formula	symmetry	experimental value	functional	remark	result
titanium tetrachloride	P2/c	-	PBE+D3(BJ)	-	GH 6.86 GPa; isotropic Young's modulus in the Voigt–Reuss–Hill (VRH) scheme 17.35 GPa
BiSbSe2Te	P2/m	-	PET-MAD-S 1.6+D3(BJ) (machine-learned potential)	-	GH 18.55 GPa; isotropic Young's modulus in the Voigt–Reuss–Hill (VRH) scheme 47.39 GPa; Poisson's ratio from the Hill-averaged bulk and shear moduli 0.277
Ge3Sn2Si3	Cm	-	PET-MAD-S 1.6 (machine-learned potential)	-	GH 30.75 GPa; isotropic Young's modulus in the Voigt–Reuss–Hill (VRH) scheme 78.82 GPa; maximum zone-centre vibrational frequency of the computational cell 450.8 cm⁻¹; mixing energy relative to Ge3Si5 and Ge3Sn5 in the Cm structure 47.32 meV atom⁻¹
Ta2NbCo8Al	C2/m	-	MACE-MPA-0 (machine-learned potential)	-	GH 85.69 GPa; isotropic Young's modulus in the Voigt–Reuss–Hill (VRH) scheme 228.8 GPa; maximum zone-centre vibrational frequency of the computational cell 408.3 cm⁻¹; mixing energy relative to Ta3Co8Al and Nb3Co8Al in the C2/m structure -4.500 meV atom⁻¹; Poisson's ratio from the Hill-averaged bulk and shear moduli 0.335; vL (polycrystal) 5.699 km/s
InGa3P2As2	Fmm2	-	SevenNet-0 (machine-learned potential)	-	GH 27.80 GPa; isotropic Young's modulus in the Voigt–Reuss–Hill (VRH) scheme 72.96 GPa; mixing energy relative to In2PAs and Ga2PAs in the P-4m2 structure 9.855 meV atom⁻¹; Poisson's ratio from the Hill-averaged bulk and shear moduli 0.312; HV (empirical estimate) 4.198 GPa; vL (polycrystal) 4.628 km/s
zinc-blende GaAs	F-43m	shear modulus 46.6 GPa, Young's modulus 123 GPa, C11 118.8 GPa (zinc blende), C12 53.8 GPa (zincblende, 300 K, recommended value), C44 59.4 GPa (zincblende, single crystal, pure), Poisson's ratio 0.25	PBE	-	GH 40.15 GPa; isotropic Young's modulus in the Voigt–Reuss–Hill (VRH) scheme 98.86 GPa; elastic stiffness c11 99.64 GPa; elastic stiffness c12 42.15 GPa; elastic stiffness c44 50.22 GPa; Poisson's ratio from the Hill-averaged bulk and shear moduli 0.231
In5As4Sb	R3m	-	SevenNet-0 (machine-learned potential)	-	GH 14.13 GPa; isotropic Young's modulus in the Voigt–Reuss–Hill (VRH) scheme 37.82 GPa; elastic stiffness c11 55.68 GPa; elastic stiffness c12 28.61 GPa; elastic stiffness c13 29.29 GPa; elastic stiffness c33 65.26 GPa
Pb4S2SeTe	Cm	-	PET-MAD-S 1.6 (machine-learned potential)	-	GH 23.06 GPa; isotropic Young's modulus in the Voigt–Reuss–Hill (VRH) scheme 59.38 GPa; Poisson's ratio from the Hill-averaged bulk and shear moduli 0.287
Bi3AsSe6	Cm	-	MACE-MPA-0+D3(BJ) (machine-learned potential)	-	GH 15.48 GPa; isotropic Young's modulus in the Voigt–Reuss–Hill (VRH) scheme 40.42 GPa
BaCaMoWO8	I-4	-	PET-OMat-S (machine-learned potential)	-	GH 23.83 GPa; isotropic Young's modulus in the Voigt–Reuss–Hill (VRH) scheme 63.31 GPa; elastic stiffness c11 103.9 GPa; elastic stiffness c12 45.96 GPa; elastic stiffness c13 42.49 GPa; elastic stiffness c33 86.21 GPa
AgCuSnSe3	Cm	-	PET-MAD-S 1.6 (machine-learned potential)	-	GH 16.27 GPa; isotropic Young's modulus in the Voigt–Reuss–Hill (VRH) scheme 44.28 GPa
In3PAsSb	Imm2	-	PBEsol	doubtful	GH 23.71 GPa; isotropic Young's modulus in the Voigt–Reuss–Hill (VRH) scheme 61.97 GPa; Poisson's ratio from the Hill-averaged bulk and shear moduli 0.307; HV (empirical estimate) 3.581 GPa; vL (polycrystal) 3.965 km/s; isotropic aggregate VS 2.094 km/s
SrCdSbF	P4/nmm	-	PBEsol	-	GH 21.84 GPa; isotropic Young's modulus in the Voigt–Reuss–Hill (VRH) scheme 56.82 GPa; elastic stiffness c11 102.2 GPa; elastic stiffness c12 21.94 GPa; elastic stiffness c13 33.80 GPa
In4GaBAl2Sb8	Cm	-	MACE-MPA-0 (machine-learned potential)	-	GH 18.56 GPa; isotropic Young's modulus in the Voigt–Reuss–Hill (VRH) scheme 48.99 GPa; maximum zone-centre vibrational frequency of the computational cell 396.6 cm⁻¹; mixing energy relative to In2GaAlSb4 and In2BAlSb4 in the Pm structure -1.115 meV atom⁻¹
SnBiSbTe4	P2_1/m	-	LDA	-	GH 26.79 GPa; isotropic Young's modulus in the Voigt–Reuss–Hill (VRH) scheme 66.02 GPa; Poisson's ratio from the Hill-averaged bulk and shear moduli 0.232
ZrSiC2	P6_3mc	-	PET-OMAD-S (machine-learned potential)	-	GH 53.48 GPa; isotropic Young's modulus in the Voigt–Reuss–Hill (VRH) scheme 144.2 GPa; elastic stiffness c11 266.2 GPa; elastic stiffness c12 82.21 GPa; elastic stiffness c13 117.0 GPa; elastic stiffness c33 255.5 GPa
Hf3C2N	C2/m	-	PET-MAD-S 1.6 (machine-learned potential)	-	GH 169.8 GPa; isotropic Young's modulus in the Voigt–Reuss–Hill (VRH) scheme 406.2 GPa; Poisson's ratio from the Hill-averaged bulk and shear moduli 0.196; vL (polycrystal) 5.882 km/s; isotropic aggregate VS 3.616 km/s; ΘD (elastic) 515.8 K
Na3S2O	P3	-	PBE	doubtful: the cell is unstable against strain in DFT	GH 10.94 GPa; isotropic Young's modulus in the Voigt–Reuss–Hill (VRH) scheme 29.31 GPa; Poisson's ratio from the Hill-averaged bulk and shear moduli 0.339; vL (polycrystal) 4.653 km/s; isotropic aggregate VS 2.296 km/s; ΘD (elastic) 283.3 K
CdCo2Sb2P6O24	R-3	-	PET-OMat-S (machine-learned potential)	-	GH 43.57 GPa; isotropic Young's modulus in the Voigt–Reuss–Hill (VRH) scheme 108.5 GPa; elastic stiffness c11 121.4 GPa; elastic stiffness c12 17.60 GPa; elastic stiffness c13 57.53 GPa; elastic stiffness c33 157.2 GPa
Ba3CdInSb4	Cm	-	SevenNet-0 (machine-learned potential)	-	GH 8.48 GPa; isotropic Young's modulus in the Voigt–Reuss–Hill (VRH) scheme 22.81 GPa; maximum zone-centre vibrational frequency of the computational cell 123.2 cm⁻¹
GaB3Sb2P2	Cmm2	-	PBEsol	doubtful: the k-mesh, or the interpolation on it, may be too coarse	GH 72.97 GPa; isotropic Young's modulus in the Voigt–Reuss–Hill (VRH) scheme 178.3 GPa; Poisson's ratio from the Hill-averaged bulk and shear moduli 0.222; HV (empirical estimate) 11.02 GPa; vL (polycrystal) 6.332 km/s; isotropic aggregate VS 3.785 km/s
Hf4TiS10	C2/m	-	PET-OMAD-S+D3(BJ) (machine-learned potential)	-	GH 34.14 GPa; isotropic Young's modulus in the Voigt–Reuss–Hill (VRH) scheme 83.31 GPa; Poisson's ratio from the Hill-averaged bulk and shear moduli 0.220
Sn4Ge9Si3	P3m1	-	GFN1-xTB (tight binding)	-	GH 23.38 GPa; isotropic Young's modulus in the Voigt–Reuss–Hill (VRH) scheme 62.46 GPa; elastic stiffness c11 91.03 GPa; elastic stiffness c12 50.54 GPa; elastic stiffness c13 42.38 GPa; elastic stiffness c33 119.6 GPa
In12P6As3BiSb2	P1	-	PET-OMat-S (machine-learned potential)	-	GH 24.16 GPa; isotropic Young's modulus in the Voigt–Reuss–Hill (VRH) scheme 61.72 GPa; maximum zone-centre vibrational frequency of the computational cell 288.9 cm⁻¹; mixing energy relative to In4P2AsSb and In4P2AsBi in the Cm structure 0.424 meV atom⁻¹; Poisson's ratio from the Hill-averaged bulk and shear moduli 0.277; vL (polycrystal) 3.888 km/s